Simulation summary

| Compound | Symmetry | Theory | Heat of formation [eV per atom] | observed |
|---|---|---|---|---|
| AuTm$_2$Si$_3$ | Imm2 | r2SCAN | -0.8 | - |
| BaSe | Cmcm | r²SCAN+rVV10 | -2.3 | BaSe (Fm-3m): formation enthalpy = -89 kcal/mol (298.15 K) |
| ZrMnLuF$_9$ | P3m1 | r2SCAN | -3.8 | - |
| V$_3$Ni$_3$S$_8$ | Cm | r2SCAN | -0.9 | - |
| FeTa$_4$Ge | P4/mcc | r2SCAN | -0.2 | - |
| As1 Br3 Cl4 | P21212 | r²SCAN+D4 | -0.4 | - |
| BaI$_9$ | Cm | PBE | -0.5 | - |
| L21 AlTaCo$_2$ | - | PBE | -0.5 | - |
| RhSbP | P2$_1$/c | r2SCAN | -0.6 | - |
| RuBiSr$_2$O$_6$ | C2/m | r2SCAN | -2.0 | - |
| PaO$_2$Cl | P$\bar{3}$m1 | r2SCAN | -3.4 | - |
| AgCrSi2O6 | C2/c | r2SCAN | -2.4 | - |